compound & system & method & remark & result \\
\hline
gas-phase reaction WOF → WO + F & - & CCSD(T)//PBE0-D3(BJ) & spin-orbit coupling is treated only roughly; a ground state's spin is unsure & ΔH$_{r}$(T = 298 K) 557.0 kJ mol⁻¹ \\
the aqueous cleavage of the Si-Si bond of SiH(SiH3)2-SiH3 (a cluster model of silicon) by NH2O⁻ & 3 further explicit waters, etchant at 1 mol/L, associative path & LC-ωPBE-D3(BJ)/SMD//B3LYP-D4 & this method missed its lab check; the change with temperature is unreliable & log10(k$_{Eyring}$/s⁻¹) per bond at 80 °C with 1 mol/L etchant -1.1 \\